Q: What does HSE06 give for FeN2 (space group Pnnm)?
A: The DOS within ~0.4 eV of EF is 0.166 states/eV per atom.